Calculated properties

| Crystal | Space group | Case | Method | Remark | Result |
|---|---|---|---|---|---|
| Aurivillius-phase SrBi2Ta2O9 | Cmc21 | Ru on Bi's site | r2SCAN | this charge state isn't settled | Bader charge on Ru for defect charge state q = +3 2.14 e |
| zirconium(IV) silicate (ZrSiO4) | I4_1/amd | Zr-site Ru | r2SCAN | - | Bader charge on Ru for defect charge state q = +2 2.27 e; Bader charge on Ru for defect charge state q = +1 2.21 e; Bader charge on Ru for defect charge state q = -1 1.89 e; Bader charge on Ru for defect charge state q = -4 0.31 e |
| GaAlSb2 | P-4m2 | Ga-site Ru, an ordered alloy | r2SCAN+rVV10 | - | Bader charge on Ru for defect charge state q = +1 -0.25 e; Bader charge on Ru for defect charge state q = 0 -0.25 e |